C8H6N2 in P212121 was studied in r2SCAN+rVV10, where its electron occupation of the 2p subshell per carbon atom equals 2.8, its centroid of the occupied C 2p PDOS (E_VBM = 0) equals -4.92 eV, its electron occupation of the 1s subshell per hydrogen atom equals 0.7, its centroid of the occupied H 1s PDOS (E_VBM = 0) equals -5.77 eV, its electron occupation of the 2p subshell per nitrogen atom equals 3.5 and its centroid of the occupied N 2p PDOS (E_VBM = 0) equals -3.65 eV.
Within DFT (r2SCAN), Ca3Cu2Ge2 in Pbcm is found to have a plasma frequency of 0.71 eV, a root mean square (RMS) electron velocity on the Fermi surface of 2.44 ×10⁵ m/s, a product of resistivity and mean free path of 265 ×10⁻¹⁶ Ω m², a smallest intraband plasma frequency of 0.39 eV, a maximum Drude plasma frequency of 0.93 eV and a ρλ product along the best axis of 179 ×10⁻¹⁶ Ω m².
zinc blende ZnPo was studied in r2SCAN+rVV10, where its electron band mass equals 0.02 m_e.
Ba3Bi2O7 (barium bismuth oxide) in I4/mmm was studied in DFT (r2SCAN), where its reflectance at 450 nm equals 15 %, its reflectance at 550 nm equals 9 %, its reflectance at 633 nm equals 4 % and its reflectance at 650 nm equals 3 %.
C3H6N8O in P21/c was studied in r2SCAN+rVV10, where its electron effective mass along [010] equals 21 m_e and its effective mass of electrons at an angle of 2° to the crystallographic c axis equals 49 m_e.
Within DFT (r2SCAN), the Ta-W compound Ta4W in I4/m is found to have a bulk elastic modulus of 219 GPa.
the Ca-Cu-Al compound Ca2Cu7Al12 in P-3 was studied in DFT (r2SCAN), where its σ_abs/V for a small spherical nanoparticle in water at λ = 400–700 nm equals 11 μm²/μm³ and its σ_abs/V for a small spherical nanoparticle in water at λ = 700–1350 nm equals 3.7 μm²/μm³.
C4H8CuN2O4 in P21/c was studied in r2SCAN+rVV10, where its hole effective mass along [010] equals 6.0 m_e and its effective mass of holes in the [10−1] direction equals 21 m_e.